compound & space group & system & method & remark & result \\
\hline
Rh3Ni2 & I4/mmm & neutral Ni vacancy, 25-atom cell, Ni-rich & MACE-MPA-0 (machine-learned potential) & - & E$_{f}$ 1.56 eV \\
palladium silver oxide (Pd$_{4}$AgO$_{8}$) & #12 & (110) surface, d$_{slab}$ = 15.6 Å & HSE12s & - & density of states within about 0.2 eV of the Fermi energy 0.288 states/eV per atom \\
VNi$_{7}$ intermetallic & #38 & - & HSE06 & - & volume per atom 10.6 Å3/atom \\
Ti$_{2}$AlC MAX phase & #194 & iridium substituting for aluminum ($\mathrm{Ir_{Al}}$), substitution level 1/8 & optB86b-vdW & doubtful: it includes the strain energy of another functional's geometry & energy of substitution 0.57 eV \\
zirconium titanium tungsten telluride (ZrTiWTe$_{6}$) & #149 & - & rev-vdW-DF2 & - & volume per atom 26.9 Å3/atom \\
CaMg$_{2}$Cu$_{4}$ intermetallic & - & (100) slab, ~8 Å thick, indexed on the ordered crystal's axes & HSE06 & - & calculated E$_{gap}$ 0.00 eV \\
strontium ruthenium silver phosphide (SrRuAgP) & #129 & (100) surface, d$_{slab}$ = 7.9 Å & mBEEF & - & work function φ 3.81 eV \\
CaCu$_{4}$In$_{8}$ intermetallic & #12 & neutral copper vacancy ($\mathrm{V_{Cu}}$), supercell size: 26 atoms, reference: pure elements & r2SCAN+SOC & doubtful: it includes the strain energy of another functional's geometry & E$_{f}$ -0.19 eV \\
FeIr$_{3}$Rh$_{12}$ intermetallic & #123 & silver substituting for rhodium ($\mathrm{Ag_{Rh}}$) (site 1 of 5), 4.17% Ag doping & optB86b-vdW & - & density of states within about 0.4 eV of the Fermi energy 1.279 states/eV per atom; spin polarization P close to the Fermi level 0.72 %; total spin magnetic moment of the cell 7.177 μ_B; highest spin magnetic moment among all atomic sites 2.967 μ_B \\
CsAuTe2Se & C2/c & - & r²SCAN & - & enthalpy of formation -0.54 eV per atom \\
Ta2Ni5 & C2/c & neutral Ni vacancy (11-fold site), 28-atom cell & r²SCAN & - & density of states within about 0.4 eV of the Fermi energy 0.819 states/eV per atom \\
PuPt$_{5}$ intermetallic & #216 & gold substituting for platinum ($\mathrm{Au_{Pt}}$) (6-fold site), substitution level 1/20 & BEEF-vdW & not the ground state; doubtful: it includes the strain energy of another functional's geometry & energy of substitution 0.37 eV \\